Simulation summary

DFT (PBEsol) run on C40 TiSi2 in P6222, at 3 GPa finished: density of states within about 0.2 eV of the Fermi level = 0.392 states/eV per atom
DFT (PBEsol) run on monoclinic Ni₃AgSn₂Sb in Cm, (100) in-plane biaxial strain of -1.5% finished: density of states within about 0.2 eV of the Fermi level = 0.468 states/eV per atom, energy relative to the unstrained cell = 3.974 meV/atom, mean in-plane stress, positive in tension = -2.426 GPa
DFT (r2SCAN) run on MnCu4Al5 in P4/mmm, -0.75% biaxial strain in the (100) plane (remark: doubtful) finished: density of states within about 0.2 eV of the Fermi level = 0.272 states/eV per atom
LDA (VWN) run on trigonal disilver selenide in P3̄m1 finished: density of states within about 0.2 eV of the Fermi level = 0.295 states/eV per atom
DFT (PBEsol) run on monoclinic RuAgCu₂ in P2/m, (001) in-plane biaxial strain of +2.4% finished: density of states within about 0.2 eV of the Fermi level = 0.525 states/eV per atom, mean Fermi velocity = 4.498 10⁵ m/s, energy relative to the unstrained cell = 16.99 meV/atom, mean in-plane stress, positive in tension = 8.036 GPa
hybrid DFT (HSE06) run on tetragonal Fe₄PtPd₂Ni₃ in P4mm finished: density of states within about 0.2 eV of the Fermi level = 0.417 states/eV per atom, spin polarisation near the Fermi level = -45.12 %, largest spin moment on one atom = 3.472 μB
hybrid DFT (HSE06) run on cubic FeIn₄ in Im3̄m (remark: doubtful) finished: density of states within about 0.2 eV of the Fermi level = 0.444 states/eV per atom, shear modulus (Hill average) = 27.21 GPa, Young's modulus (Hill average) = 69.15 GPa, elastic constant C11 = 89.26 GPa, elastic constant C12 = 30.76 GPa, elastic constant C44 = 25.93 GPa
DFT (PBEsol) run on tetragonal SrMg₂Ag₄ in I4/mmm (remark: doubtful) finished: density of states within about 0.2 eV of the Fermi level = 0.337 states/eV per atom
BLYP run on Mo2GaC in R3m finished: density of states within about 0.2 eV of the Fermi level = 0.527 states/eV per atom, mean Fermi velocity = 4.446 10⁵ m/s
DFT (r2SCAN) run on rhombohedral ordered GaAs₀.₄Sb₀.₆ in R3m, (0001) in-plane biaxial strain of +0.75% finished: density of states within about 0.2 eV of the Fermi level = 0.025 states/eV per atom, energy relative to the unstrained cell = 1.124 meV/atom, mean in-plane stress, positive in tension = 0.979 GPa
vdW-DF-C09 run on orthorhombic V₅Ir in Cmmm, under 8 GPa pressure finished: density of states within about 0.2 eV of the Fermi level = 0.754 states/eV per atom
DFT (PBEsol) run on Lu2BiO2 in I4/mmm, at 2.5 GPa finished: density of states within about 0.2 eV of the Fermi level = 0.106 states/eV per atom
DFT (PBEsol) run on orthorhombic Y₂TiNb₃Ge₄ in C222 (remark: doubtful: the k-mesh, or the interpolation on it, may be too coarse) finished: density of states within about 0.2 eV of the Fermi level = 0.398 states/eV per atom
DFT (r2SCAN) run on orthorhombic Rh₃AgCu₂Al₂ in Pmmm, uniaxial strain ∥ [010]: +1.6%, transverse dimensions constant finished: density of states within about 0.2 eV of the Fermi level = 0.358 states/eV per atom, energy relative to the unstrained cell = 3.211 meV/atom, uniaxial stress, positive in tension = 4.711 GPa
DFT (PBEsol) run on orthorhombic RbAg₃F₆ in Cmmm finished: density of states within about 0.2 eV of the Fermi level = 0.411 states/eV per atom
DFT-LDA run on tetragonal Nb₂MoCu in P4/mmm finished: density of states within about 0.2 eV of the Fermi level = 0.779 states/eV per atom, mean Fermi velocity = 3.723 10⁵ m/s
DFT (PBEsol) run on IrAl2 in Fm-3m, +1% uniaxial strain along [111] finished: density of states within about 0.2 eV of the Fermi level = 0.423 states/eV per atom, mean Fermi velocity = 8.405 10⁵ m/s, energy relative to the unstrained cell = 0.649 meV/atom, uniaxial stress, positive in tension = 1.302 GPa
rev-vdW-DF2 run on orthorhombic VRuPdSi₃ in Pmm2 finished: density of states within about 0.2 eV of the Fermi level = 0.483 states/eV per atom
DFT (PBEsol) run on cubic VRuFeIn in F4̄3m, at the lattice parameters of TaRuFeIn finished: density of states within about 0.2 eV of the Fermi level = 0.328 states/eV per atom, mean Fermi velocity = 2.069 10⁵ m/s, shear modulus (Hill average) = 56.72 GPa, Young's modulus (Hill average) = 151.7 GPa, elastic constant C11 = 250.8 GPa, elastic constant C12 = 107.8 GPa
DFT (r2SCAN) run on cubic ZrMo₂ in Fd3̄m, at the lattice parameters of ZrCo₂ finished: density of states within about 0.2 eV of the Fermi level = 0.564 states/eV per atom
DFT-LDA run on trigonal Hf₃SSe₂Te₃ in P3m1, (0001) plane strained biaxially by +1.6%, remaining dimensions unchanged finished: density of states within about 0.2 eV of the Fermi level = 0.226 states/eV per atom
PBEsol+SOC run on monoclinic TiSn₂S₂Te₂Se₂ in C2/m finished: density of states within about 0.2 eV of the Fermi level = 0.331 states/eV per atom
DFT (r2SCAN) run on tetragonal PdCuSn₄ in P4/mmm, uniaxial strain ∥ [001]: +1.5%, transverse dimensions constant finished: density of states within about 0.2 eV of the Fermi level = 0.324 states/eV per atom, energy relative to the unstrained cell = 1.672 meV/atom, uniaxial stress, positive in tension = 1.608 GPa
DFT (PBEsol) run on rhombohedral SbNiCl₆ in R3̄, under 3 GPa pressure finished: density of states within about 0.2 eV of the Fermi level = 0.334 states/eV per atom, spin polarisation near the Fermi level = -31.33 %, largest spin moment on one atom = 1.073 μB